Computed values

near-interfacial O_i defect in an a-HfO2/a-InGaZn4O7 stack, d = 4.3 Å from interface 1 into a-HfO2, first shell: 2 Hf / 1 O (charge +2), 3 Hf (charge -2) | HISS (remark: one site in one model; a metastable level in HSE06; not converged with the cell's size; the same calculation in HSE06 missed its lab check) | transition level above valence band of amorphous InGaZn4O7 (+2/0) 1.42 eV | transition level above valence band of amorphous InGaZn4O7 (-1/-2) 2.03 eV
interstitial H near the interface of amorphous Al2O3 on amorphous InGaZn4O7, 3.9 Å into the amorphous Al2O3 from interface 1, bonded to 1 O at charge +1, bonded to 2 Al at charge -1 | HISS (remark: one site in one model; one charge is only metastable; the same calculation in HSE06 missed its lab check) | transition level above valence band of amorphous InGaZn4O7 (+1/0) 6.31 eV | transition level above valence band of amorphous InGaZn4O7 (+1/-1) 4.29 eV